Formula & Space group & Functional & Theoretical band gap E$_{g}$ [eV] \\
\hline
Ag2ZnSiS2Te2 & C2 & sX-LDA & 0.37 \\
MgHg$_{2}$Zn$_{2}$S$_{5}$ & C222$_{1}$, No. 20 & DFT-HSE06 & 1.77 \\